Simulation summary

| Formula | Case | Method | Remark | ⁷¹Ga quadrupolar coupling constant C_Q [MHz] |
|---|---|---|---|---|
| non-crystalline InGaZnO<sub>4</sub> | Ga atom (bonded to 5 O at 1.89 to 2.04 Å), defect-free, melt-quenched sample 6 | LAK on r2SCAN geometries | such values missed their lab check; a learned potential made the glass | 11.1 |